Simulation summary

Cu at the Rh(111)/β-Si3N4(0001) coincidence interface, most favorable segregation site, 1 solute per 1.56 nm², supercell with 25:3 surface cells, rotation angle 30°, in-plane strains in Si3N4 of 2% and 2%; r²SCAN (remark: an idealized interface, with no sites tried inside the Si3N4); shortest Cu-Rh distance from the solute: 2.58 Å; shortest Cu-Si distance from the solute: 2.99 Å; shortest Cu-N distance from the solute: 3.03 Å; Cu solute charge from Bader analysis: 0.26 e; Hirshfeld magnetic moment of the Cu solute: 0.00 μ_B; Voronoi volume of the Cu solute: 15.2 Å³
Cu at the coincidence interface of Rh(111) with Ti-terminated TiN(111), most stable site, one solute atom per 1.00 nm², matched at 16:13 surface cells, rotated by 13.9°, TiN strained by -0.4% and -0.4%; r²SCAN (remark: an idealized interface, with no sites tried inside the TiN); shortest Cu-Rh distance from the solute: 2.66 Å; Cu solute charge from Bader analysis: 0.23 e; Hirshfeld magnetic moment of the Cu solute: 0.00 μ_B; Voronoi volume of the Cu solute: 13.9 Å³